Computed values

trigonal Na2PO8Cl (P3), +3% uniaxial strain along [0001]; MACE-MPA-0 (machine-learned potential); elastic strain energy 1.887 meV/atom; uniaxial stress (+ tensile, − compressive) 0.875 GPa
Sn3PbO4, sheet, +1.6% uniaxial strain in its plane, at right angles to a shortest lattice vector, other dimensions held; DFT-PBEsol; elastic strain energy 2.038 meV/atom; uniaxial membrane stress (negative in compression) 1.119 N/m
Cd3ZnS2Se2 (Pm), +1.2% biaxial strain in the (001) plane; Stillinger-Weber (force field); elastic strain energy 2.913 meV/atom; mean in-plane normal stress in the tension-positive convention 1.535 GPa
rhombohedral Sn2Si3Ge5 (R3m), +2.25% shear strain between [010] and [001]; DFT-PBEsol; elastic strain energy 1.520 meV/atom; shearing stress (τ) 0.906 GPa
L12 Fe3Ni (Pm-3m), +1% uniaxial strain along [001], other dimensions held; EAM (force field); elastic strain energy 0.774 meV/atom; uniaxial stress (+ tensile, − compressive) 2.308 GPa
cubic TlCl (Fm-3m), +1.5% uniaxial strain along [001]; DFT-PBE; elastic strain energy 0.681 meV/atom; uniaxial stress (+ tensile, − compressive) 0.458 GPa
tetragonal HfZrGe2O8 (I-4), +1.6% biaxial strain in the (001) plane, other dimensions held; DFT-PBE; elastic strain energy 9.262 meV/atom; mean in-plane normal stress in the tension-positive convention 8.517 GPa
Ga2Al2PSb3 (Pm), +0.75% biaxial strain in the (001) plane; DFT-PBEsol; elastic strain energy 1.039 meV/atom; mean in-plane normal stress in the tension-positive convention 0.880 GPa